Al7BN8 (Cm), interstitial K, an ordered alloy, in the growth that favours it most, with chemical potentials relative to the elements of 0 eV for K by r²SCAN with HSE06 band edges (remark: a lower state may be missing; the guest may have taken a host atom's site; not checked against measurements) → E_f(q = 0, EF = E_VBM) 6.55 eV
ordered Hf0.5Zr0.5O2 (P2_1), Pt incorporated on the Zr sublattice, an ordered alloy, in the growth that favours it most, with chemical potentials relative to the elements of 0 eV for Pt and -9.04 eV for Zr by r²SCAN with HSE06 band edges (remark: not checked against measurements) → E_f(q = +3, EF = E_VBM) -0.93 eV, E_f(q = +2, EF = E_VBM) -0.23 eV, E_f(q = +1, EF = E_VBM) 0.39 eV, E_f(q = 0, EF = E_VBM) 1.54 eV, E_f(q = -1, EF = E_VBM) 4.37 eV, E_f(q = -2, EF = E_VBM) 7.44 eV
alpha-arsenic triselenide, O interstitial defect, in the growth that favours it most, with chemical potentials relative to the elements of -1.94 eV for O by r²SCAN+rVV10 with HSE06 band edges (remark: a lower state may be missing; not checked against measurements) → E_f(q = +1, EF = E_VBM) 1.36 eV